First-principles data

[PBEsol on HSE06 geometries] sinoite (Si2N2O), nearest-neighbor P_Si–B_Si pair, charge +1, spin 1/2, about C1 symmetry, nucleus: P with 1 O at 1.56 Å and 3 N at 1.63 to 1.66 Å, part of the defect, 4.17 Å from the atom with the most spin (remark: not fully relaxed; the isotropic part lacks core polarization; in a test radical the isotropic part was over 25% off the all-electron value): isotropic ³¹P hyperfine coupling constant = 2.99 MHz, anisotropic part of the ³¹P hyperfine tensor, (A∥ − a_iso)/2 = 0.63 MHz